First-principles data

formula & symmetry & system & method & E_vac − E_CBM [eV] \\
\hline
CaBi2O4 & C2/m & (001) face, 6.1 Å thick layer & WC & 3.21 \\
Sc2Ga3AlN6 & C2/m & (100) face, 9.1 Å thick layer & DFT-PBEsol & 3.15 \\
RuSeTe & P21/c & (001) face, 12.3 Å thick layer & MGGAC & 4.07 \\
Ge2Si2C & Cm & (010) surface, 7.2 Å film & vdW-DF3-opt1 & 4.84 \\